| formula | space group | functional | net moment [μB/atom] |
|---|---|---|---|
| CdGa2SnAs4 | No. 121 | r2SCAN+rVV10 | 0.0 |
| ZrW2O8 | No. 15 | DFT-r2SCAN | 0.0 |